a single Pt adatom at an A step (with a square microfacet) of Mg(0001) | r²SCAN+rVV10 (remark: the adatom is metastable, as it's lower once it enters or rearranges the surface) | distance to the nearest Mg atom (at the step's foot) 2.50 Å | magnitude of its Hirshfeld spin moment (at the step's foot) 0.00 μB